LDA gives Pca2₁ Hf0.5Zr0.5O2 with Sr on 3.12% and Ta on 6.25% of the cation sites (stress-free, one quasi-random Zr15Hf14Ta2SrO64 cell, single domain, axis 1 the long one and 3 along the polarization as counted from fluorite) (remark: not checked against measurements) a C11 of 401 GPa, a C22 of 393 GPa, a C33 of 371 GPa, a C23 of 134 GPa, a C13 of 129 GPa and a C12 of 166 GPa.